First-principles data

When an O atom (bonded to 1 In and 3 Zn; 3.30 Å from the defect) at interstitial H (charge -1; as a hydroxyl; nearest metals Ga at 2.4 Å, Zn at 2.6 Å, In at 2.8 Å, Ga at 3.1 Å and Zn at 3.3 Å) in amorphous InGaZnO4 is calculated with HSE06 on r2SCAN geometries (remark: such values missed their lab check; a learned potential made the glass; metals trap two of the electrons, and in HSE06 such forms are almost never as stable as charge +1; includes a lasting rearrangement of the glass), the oxygen-17 quadrupolar coupling C_Q is -1.92 MHz.